Computed values

We ran DFT-PBE on Hf2CoNi2Si4 (Imm2) (at 12 GPa) and found that its density of states within about 0.2 eV of the Fermi energy is 0.454 states/eV per atom. We ran DFT-r2SCAN on CaMgNH (I-4m2, #119) and found that its computed Eg^dir is 2.261 eV. We ran DFT-r2SCAN on In6SbAs2P3 (P31m, #157) (+2% (0001) biaxial strain) and found that its lowest zone-center optical phonon frequency (negative if imaginary) is 44.93 cm-1. We ran DFT-PBEsol on lead zirconate titanate 50/50 (Fm-3m, #225) and found that its E_f is -2.47 eV per atom.